DFT results

baddeleyite-type HfO2, interstitial Ru atom (Ru_i), spin magnetic moments of 0 and 1 μB in charge states 0 and -1, respectively, metastable in charge state 0 | r2SCAN + one-dimensional multiphonon theory with HSE06 coupling (remark: a lower electronic state was found; one charge is never the lowest (negative U); from an extrapolated curve; such values missed their lab check badly, and real capture can be far faster) | direct multiphonon capture cross-section at 300 K (electron capture at charge 0): 1.3e-15 cm²
4H-SiC, Si vacancy (V_Si), quasi-cubic (k) Si site, total magnetic moment 3 μB for q = -1 and 2 μB for q = -2, metastable configuration for q = -1 | HISS + one-dimensional multiphonon theory with HSE06 coupling (remark: the carrier changes its orbital on the way; from an extrapolated curve; such values missed their lab check badly, and real capture can be far faster) | direct multiphonon capture cross-section at 300 K (electron capture at charge -1): 1.9e-19 cm²